## Cr adatom on porous free-standing graphene lacking one six-atom ring, the 6 dangling-bond edge atoms each capped by one F, at its final position after adsorption
r²SCAN+rVV10 results
remark: this method missed its lab check
absolute out-of-plane displacement from the sheet mid-plane: 1.84 Å

## InGaZnO4 quenched into the amorphous state at 270 K ps⁻¹, In atom (bonded to 6 O at 2.05 to 2.25 Å), pristine structure from quench run 8
LAK on r²SCAN geometries results
remark: such values missed their lab check, which had only other elements; a learned potential made the glass
¹¹⁵In C_Q: 216 MHz

## reaction Ir(EtCp)(CO)* → Ir(EtCp)* + CO* on Ir(111)
harmonic transition-state theory on optB88-vdW//rev-vdW-DF2 results
remark: the same calculation in rev-vdW-DF2 missed its lab check on barriers
log10(kf/s⁻¹) at 200 °C: 12.1
log10(kf/s⁻¹) at 300 °C: 12.2
log10(kf/s⁻¹) at 400 °C: 12.3
log10 of the backward rate constant in site⁻¹ s⁻¹ at 300 °C and unit coverages: 8.9

## regular O atom near the a-SiO2/a-InGaZnO4 interface, 1.2 Å into the amorphous InGaZnO4 from interface 2, total charge +1, reaction: O-H → H on another O, sought towards the channel's middle
r²SCAN results
remark: one path at one site in one model; not checked against measurements
forward activation energy: 0.07 eV
activation energy of the reverse reaction: 0.33 eV
reaction energy, ΔE: -0.26 eV

## polar o-HfO2 (101) (bulk Pmn2_1, free-standing slab, 2 cation layers), 3.4 × 5.1 × 3.8 Å cell setting, bare surfaces identified by the as-cleaved polarization direction
r²SCAN on r²SCAN+rVV10 geometries results
remark: not checked against measurements
E_rel of the parent crystal (reference: bulk monoclinic P21/c): 125.0 meV per cation

## H-covered Si(001)-2×1, reaction SiHCl(g) + H* → SiH2Cl* (insertion in a surface bond) at a surface Si atom, 2.36 nm² cell
transition-state theory on ωB97M-V//r²SCAN+rVV10 with a CCSD(T) cluster correction results
remark: not checked against measurements
common logarithm of the rate constant in s⁻¹ for the adsorbed reactant to cross the barrier at 800 °C: 11.7
common logarithm of the rate constant in s⁻¹ for the adsorbed reactant to cross the barrier at 1000 °C: 11.8

## Ge–H bond scission by OH⁻(aq) in the Ge(GeH3)2F-H cluster model of germanium, 3 additional explicit water molecules, 1 M etchant, associative pathway, not the lowest path found
PBE0-D3(BJ)/SMD//B3LYP-D4 results
remark: this method missed its lab check; ωB97M-V's barriers for Ge and SiGe are far above those from measured etch rates
free energy of activation ΔG_act (25 °C, max. rise from reactants or any prior minimum): 90.6 kJ/mol

## a-SiO2 with 4.1 OH/nm², reaction O-H* + (O)2SiH(NMe2)* → (O)3SiH* + HNMe2 (later ligand exchange; following O-H* + SiH(NMe2)3 → O-SiH(NMe2)2* + HNMe2 and then O-H* + O-SiH(NMe2)2* → (O)2SiH(NMe2)* + HNMe2; the grafted Si is bonded to two O of the surface), A = 1.45 nm² per surface cell
r²SCAN+rVV10 results
remark: one patch of a glass that a learned potential made
Bader charge of reacting O (TS): -1.58 e
Bader charge of reacting H (TS): 0.56 e
Bader charge of reacting Si (TS): 3.17 e
Bader charge of reacting N (TS): -1.44 e

## missing zinc atom with 2 added H near the interface of amorphous Al2O3 on amorphous InGaZn4O7, at a depth of 2.4 Å in amorphous InGaZn4O7 from interface 1
HISS results
remark: one site in one model; includes a wider rearrangement of the stack; not checked against measurements
reaction energy for defect passivation using H2 molecules as source or sink of atoms, Fermi level at the middle of the amorphous InGaZn4O7 band gap (exothermic negative): -4.90 eV

## wurtzite GaN with Li on 12.5% of the cation sites and Zr on 25% of the cation sites, stress-free, one quasi-random Ga30Zr12Li6N48 cell, single domain
HSE results
remark: not checked against measurements
piezoelectric coefficient e33: 2.82 C m⁻²
piezoelectric coefficient e31: -0.48 C m⁻²
piezoelectric coefficient e15: -0.18 C m⁻²
e31,eff of a substrate-clamped thin film: -2.29 C m⁻²

## the gas-phase dissociative ionization e⁻ + Ir(acac)(chd) → Ir(acac)⁺ + chd + 2 e⁻, acac: acetylacetonato, chd: 1,3-cyclohexadiene
r²SCAN-D4//ωB97X-D3(BJ) results
remark: not checked against measurements
0 K thermochemical threshold energy: 11.23 eV

## interstitial C at the metastable form of the coincidence interface of Al3Sc(111) with N-terminated wurtzite AlN(000-1), one impurity atom per 1.16 nm², near-coincidence match of 4:13 surface cells, in-plane rotation 13.9°, misfit accommodated by straining AlN 3.2% and 3.2%
GGA-PBEsol results
remark: not checked against measurements; an idealized interface, with no sites tried inside the AlN; the clean interface may be only metastable
E_seg,min (bulk interstitial reference in Al3Sc, negative = bound): -1.51 eV